Computed values

luzonite-type InGa3P4 (P-43m)
functional: GFN1-xTB (tight binding)
formation energy referenced to the F-43m phases of InP and GaP: -98.56 meV per atom